Calculated properties

[PBE0] Lu8Y7FeO16(O2)8 (space group Cm, no. 8) (remark: the magnetic order is undecided): largest atomic moment = 4.02 μB, magnetisation = 0.10 T
[r²SCAN] Sc2VC2 (space group C2/c, no. 15): formation energy = -0.65 eV/atom
[r2SCAN+rVV10] Sb4As3(0001) surface (space group R-3m, no. 166): work function = 4.18 eV
[HSE06] HfGeO4 (space group I4_1/amd, no. 141): electronic permittivity = 3.78, lowest optical vibration at Γ = 124 cm⁻¹, highest vibration at Γ, with the longitudinal shift = 930 cm⁻¹